With PBE, we obtain for a (112̄0)-oriented CdHgSSe surface [R3m] (6.5 Å thick film) an electron affinity of 4.5 eV. Calculations on a (100)-oriented AgCeCuGe₂ surface [I4̄m2] (4.2 Å thick film) with MACE-MPA-0 (machine-learned potential) yield a surface energy of 1.0 J/m². Calculations on a film, in (110) orientation, of Al₂CoCu (thickness ≈ 10 Å, In substituted for the outermost Al) with r2SCAN yield a density of states within about 0.2 eV of the Fermi level of 0.491 states/eV per atom. With PET-OMat-S+D3(BJ) (machine-learned potential), we obtain for GeN₄SiSn [Pm] a shear modulus (Hill average) of 56.42 GPa and a Young's modulus (Hill average) of 147.9 GPa. Calculations on an atomically thin sheet of SSeW [P3̄m1] (thickness 1 layer) with PBE+D3(BJ) (remark: doubtful) yield a mean electron effective mass of 0.69 electron masses. Calculations on a (100)-oriented orthorhombic GeN₂Zn surface (13.8 Å thick film) with PBE yield a surface energy of 1.5 J/m². With WC, we obtain for thenardite (Na₂O₄S) [Fddd] (remark: doubtful: it includes the strain energy of another functional's geometry) a formation energy of -1.8 eV per atom. Measurements on Na2O4S (Fddd) find a formation enthalpy of -1384.5 kJ/mol (298 K). With PBEsol, we obtain for V_{Al}× in β1-AlCu₃ (32-atom supercell, Al-rich conditions) (remark: doubtful: it includes the strain energy of another functional's geometry) a formation energy of 2.2 eV. With HSE06, we obtain for the (001) surface of MgO [Fm-3m] (6.4 Å film) a theoretical band gap of 4.8 eV. In the lab, bulk MgO (Fm-3m) shows a band gap of 7.8 eV (direct). With SCAN, we obtain for the (010) surface of cotunnite-type CaH2 [Pnma] (3.5 Å film) an electron affinity of 1.7 eV. Calculations on zinc blende CdO with PBE+D3 yield a formation energy of -1.1 eV per atom. Measurements on CdO (Fm-3m) find a formation enthalpy of -259.4 kJ/mol (298 K). Calculations on N_{O} (site 4 of 4) in Mg₃O₄Zn [Pmm2] (1 of 16 replaced) with PBEsol yield a substitution energy of 5.1 eV. With PBEsol, we obtain for a (010)-oriented BaO₂Sn surface [P2₁/c] (5.5 Å thick film) an ionization potential of 3.5 eV. Calculations on an atomically thin sheet of Ga₂Se₂Te [R3̄m] (thickness 1 layer) with rev-vdW-DF2 yield a density of states within about 0.2 eV of the Fermi level of 0.281 states/eV per atom. With PBE, we obtain for Al substituting for Sn in vacancy-ordered double perovskite Cs2SnCl6 [Fm-3m] (1 in 4) a theoretical widest gap near the Fermi level of 2.551 eV and a theoretical gap between filled and empty levels of 0.000 eV. Measurements on undoped Cs2SnCl6 (vacancy-ordered double perovskite, Fm-3m) find a band gap of 3.9 eV. Calculations on a (112̄0)-oriented STi surface [P6̄m2] (11.3 Å thick film) with PBEsol yield a mean distance to the nearest neighbour of 2.423 Å, a distance between the film's outermost nuclei of 9.999 Å and a shortest distance between two atoms of 2.385 Å.